Calculations on SiCl3CH3* dissociation to SiCl2CH3* + Cl* at the (111) surface of nickel with harmonic transition-state theory on r2SCAN+rVV10//rev-vdW-DF2 (remark: the same calculation in rev-vdW-DF2 missed its lab check on barriers) yield a log10 kf(200 °C) in s⁻¹ of 8.2, a log10 kf(300 °C) in s⁻¹ of 8.9, a log10 kf(400 °C) in s⁻¹ of 9.4, a base-10 logarithm of the per-site reverse rate constant in s⁻¹ at 300 °C and unit coverages of -6.4 and a log10 of the reactive sticking coefficient at 300 °C of -2.0.

Calculations on polar orthorhombic HfO2 whose cation sites are 12.5% La and 6.25% Ti, with 3.12% of the O sites vacant to compensate (stress-free, one quasi-random Hf26La4Ti2O62 cell) with r2SCAN+rVV10 (remark: the polar phase is strongly distorted) yield a mean BEC of La of 4.32 e, a mean BEC of Hf of 5.20 e, a mean BEC of Ti of 4.88 e and a mean BEC of O of -2.62 e.